Simulation summary

With hybrid DFT (HSE06), we obtain for LaMnSbO6 (No. 149) (+2% biaxial strain in (0001), no Poisson relaxation) a magnetic moment per atom of 0.33 Bohr magnetons per atom. With DFT-PBEsol, we obtain for the Mo-Fe-Ir-Sn compound MoFeIrSn (No. 160) a magnetic moment per atom of 0.00 Bohr magnetons per atom. With DFT (r2SCAN), we obtain for TiFeO3 (titanium iron oxide) (No. 166) (fixed TiRuO3 cell) a magnetic moment per atom of 1.01 Bohr magnetons per atom. With HSE12s, we obtain for MnCoTiSi2 (manganese cobalt titanium silicide) (No. 119) a magnetic moment per atom of 0.97 Bohr magnetons per atom. With DFT-PBEsol, we obtain for the Co-Ag compound CoAg (No. 166) (at p = 2 GPa) a magnetic moment per atom of 0.84 Bohr magnetons per atom. With DFT-PBEsol, we obtain for SrRh2O6 (strontium rhodium oxide) (No. 162) a magnetic moment per atom of 0.12 Bohr magnetons per atom. Calculations on Cs4MoS4 (cesium molybdenum sulfide) (No. 215) with AM05 yield a magnetic moment per atom of 0.22 Bohr magnetons per atom. Calculations on MnB4 (Immm) (spins up-up-down) with WC yield a magnetic moment per atom of 0.04 Bohr magnetons per atom. With DFT (r2SCAN), we obtain for Co6BGa2 (No. 189) (ferromagnetically ordered) a magnetic moment per atom of 0.98 Bohr magnetons per atom. Calculations on WFePt6 (P4/mmm) with DFT (LDA) yield a magnetic moment per atom of 0.00 Bohr magnetons per atom. With r2SCAN+D3(BJ), we obtain for W2VSe4Te2 (P3m1) a magnetic moment per atom of 0.11 Bohr magnetons per atom. With TM, we obtain for IrAl2BiO8 (iridium aluminum bismuth oxide) (No. 65) a magnetic moment per atom of 0.13 Bohr magnetons per atom.